First-principles data

α-cristobalite SiO2(101) with 4.9 single silanols per nm², band of the Si-O stretch of OH bonded to Si (mixed with the motion of the slab's own bonds; the higher in wavenumber of 2 such; 2 modes per cell) at the reacting site before the step O-HfCl3* + glycol → O-HfCl2(OCH2CH2OH)* + HCl (earlier: HfCl4 binds at O-H and loses Cl as HCl), 1.6 nm² cell
functional: PBEsol
remark: not checked against measurements
I_IR per cell (E ⊥ surface): 12 km/mol

monoclinic Ga2O3, H–O complex (H_{i}–O_{i}), net spin 1 μB at charge 0 and 0 μB at charge -1, in a metastable form at charge 0
functional: HISS
remark: one charge is never the lowest (negative U); this method missed its lab check
(0/-) defect level above the top of the valence band: 2.26 eV
(0/-) defect level below the bottom of the conduction band: 3.13 eV

monoclinic ZrO2 [P21/c], N–Ta complex (N_{O}–Ta_{Zr}), in its lowest form at each charge
functional: DD-r²SCAN
remark: the pair may not be bound; the supercell may bias an open shell's anisotropy; not checked against measurements
slope of defect formation energy vs. (001) biaxial tensile strain, charge state +3, Fermi level at VBM: 80 meV/%
strain sensitivity of the charged-state formation energy at the VBM, q = +3, uniaxial tensile stress along [100], signed per unit tensile strain: 59 meV/%

GaMe3 adsorbed on bare amorphous Al2O3, coverage 0.90 per nm², intact
functional: RPBE-D3//r²SCAN+rVV10
remark: not checked against measurements; partly dissociated, with a bond stretched by over 18%; one small patch, and a learned potential made the glass; at best metastable, as a reacted form is lower in r2SCAN+rVV10
E_ads (negative for stable adsorption): -1.59 eV

In-site-doped In2O3 (Ia-3) with [Zr]/([Zr] + [In]) = 1.56% (4.8×10²⁰ cm⁻³), periodic array of neutral dopants, site beside 6 O, at the undoped r2SCAN lattice, site symmetry 2, no spin-orbit coupling
functional: LAK on r²SCAN geometries
remark: not checked against measurements; another form is close in energy, and other methods may prefer it
Fermi level relative to the conduction band minimum in the rigid-band model of the undoped host with the same number of electrons: 0.813 eV
density of states at E_F with the host bands unperturbed and E_F shifted to give the same electron concentration: 1.1e+21 per eV per cm³

clean AlN(10-10) slab, surface N atom (bonded to H and 3 Al; level with the adsorbate-free surface's top heavy atom) beside the adsorbed product of the step N2H4 → NHNH2* + H* (N2H4 dissociates at a bond to H), coverage 1.08 per nm²
functional: r²SCAN on r²SCAN+rVV10 geometries
remark: the product may have lower forms
ground-state QTAIM charge of N: -2.02 e
N Bader charge (core-hole state, incl. hole charge): -1.59 e

HCHO on the Al-terminated (100) surface of NiAl
functional: rev-vdW-DF2
change in zero-point energy upon adsorption: 0.08 eV
q_Bader(ads): -1.65 e
Δφ on adsorption at 1.0 nm² per adsorbate: -0.15 eV
highest harmonic wavenumber of the adsorbate: 2966 cm⁻¹

gas-phase dissociation LaCp2(SH) → LaCp2 + SH
functional: ωB97M-V//ωB97X-D3(BJ)
remark: not checked against measurements
bond strength (BDE, 0 K): 4.15 eV

the reaction Al(N(CH3)2)2(Cp)* → Al(N(CH3)2)2* + (Cp)* on Al/Rh-terminated RhAl(110)
functional: harmonic transition-state theory on optB88-vdW//rev-vdW-DF2
remark: the same calculation in rev-vdW-DF2 missed its lab check on barriers; an adsorbate's ring lies on the surface, and has nearly left its metal; an earlier saddle may be higher
log₁₀ of the forward rate constant k_f (s⁻¹) at 200 °C: 13.0
log₁₀ of the forward rate constant k_f (s⁻¹) at 300 °C: 13.1
log₁₀ of the forward rate constant k_f (s⁻¹) at 400 °C: 13.1

reaction Rh(Me-amd)(CO)2* + O* → Rh(CH3NC(CH3)NCH2)(CO)2* + OH* on Rh(111) precovered with 10.2 O per nm², 1.57 nm² cell, Me-amd: N,N'-dimethylacetamidinate
functional: harmonic transition-state theory on rev-vdW-DF2
remark: this method missed its lab check on clean surfaces' barriers; the barrier may be too high, as the path starts above the reactants' lowest state; may be too fast, as any rise to the separated fragments isn't counted
log10 of the forward rate coefficient in s⁻¹ per surface site at 200 °C, for unit coverages of the reactants: 2.6
log10 of the forward rate coefficient in s⁻¹ per surface site at 300 °C, for unit coverages of the reactants: 4.7
log10 of the forward rate coefficient in s⁻¹ per surface site at 400 °C, for unit coverages of the reactants: 6.2

the reaction Ru(C6H6)(chd)* → Ru(cyclo[CH2CHCHCHCHCH])(C6H6)* + H* on Al/Ru-terminated RuAl(110), chd: 1,3-cyclohexadiene
functional: harmonic transition-state theory on r²SCAN+rVV10//rev-vdW-DF2
remark: the same calculation in rev-vdW-DF2 missed its lab check on barriers; the barrier may be too low, as DFT didn't follow the whole path; the slab's lower magnetic state isn't used
log₁₀ of the forward rate constant k_f (s⁻¹) at 200 °C: 8.3
log₁₀ of the forward rate constant k_f (s⁻¹) at 300 °C: 9.0
log₁₀ of the forward rate constant k_f (s⁻¹) at 400 °C: 9.6
log10 of the reaction probability per incident gas molecule at 300 °C: 0.0

the (20-21)[1-210] symmetric tilt grain boundary in hcp Ru, pulled along its normal at 0 K with the lateral lattice held, 44-site bicrystal 2.7 Å across at its narrowest with boundaries 13 Å apart
functional: RPBE
remark: not checked against measurements
change in ideal tensile strength relative to the perfect crystal pulled the same way in its primitive cell: -22.8 %

amorphous InGaZnO4 (cooled at 270 K/ps), O atom (neighbours Ga at 1.84 Å (which has 4 O), Zn at 1.86 Å (4 O), Zn at 1.94 Å (4 O); 2.43 Å from the defect) at an O vacancy with one H 2.1 Å away (charge -1; as H on metal; the missing O was bonded to 1 Ga and 3 Zn; the metals nearest to the vacant site are Ga at 1.7 Å, Zn at 1.8 Å, Zn at 2.0 Å, Zn at 2.6 Å and Zn at 2.7 Å)
functional: r2SCAN
remark: not checked against measurements; a learned potential made the glass; it may ionize in a larger cell; metals trap two of the electrons, and in HSE06 such forms are almost never as stable as charge +1; includes a lasting rearrangement of the glass; without the cell's charged background, about 0.2 eV higher per unit of positive charge; with the core hole its sign may differ
initial-state O 1s binding energy relative to the average for oxygen in the defect-free film: -0.36 eV
O 1s binding energy shift in the initial-state approximation, relative to the same atom without the defect: -0.53 eV

elementary step cyclo[C(CH2CH3)(SiI2)CHCHCHCH]* → (EtCp)* + SiI2* on Ni/Si-terminated (010) NiSi in the b < a < c axis convention
functional: harmonic transition-state theory on RPBE//rev-vdW-DF2
remark: a lower path, on which other bonds change too, may exist; may include a sideways shift of the top layer, which this method favours; only an estimate, as no saddle converged
log₁₀ of the forward rate constant k_f (s⁻¹) at 200 °C: 2.8
log₁₀ of the forward rate constant k_f (s⁻¹) at 300 °C: 4.8
log₁₀ of the forward rate constant k_f (s⁻¹) at 400 °C: 6.2
common logarithm of the rate constant of the back reaction in s⁻¹ per site, at 300 °C and unit coverages: -0.3

amorphous oxide with a metal composition of In:Ga:Zn = 3:1:1, O atom (bonded to 3 In; to 3 In and 1 Ga without the defect; 2.77 Å from the defect) at an O vacancy holding one H (charge +1; as H on metal; the missing O was bonded to 4 In; nearest metals In at 2.1 Å, In at 2.2 Å, In at 2.6 Å, In at 2.6 Å and In at 3.7 Å)
functional: r2SCAN
remark: such values missed their lab check; a learned potential made the glass
C_Q(¹⁷O): 4.37 MHz
η (EFG): 0.59

ZrHfO4 [Pc], Y–H complex (Y_{Zr}–H_{i}), polar orthorhombic phase, Hf and Zr in alternate (001) planes, charge +1, spin 1/2, about C1 symmetry, nucleus: O with 2 Hf at 2.06 to 2.33 Å, 1 Zr at 2.20 Å and 1 O at 2.34 Å, 2.34 Å from the atom with the most spin
functional: HSE06
remark: a lower, rearranged state exists
PAW-sphere p spin population of the atom: 0.286 electrons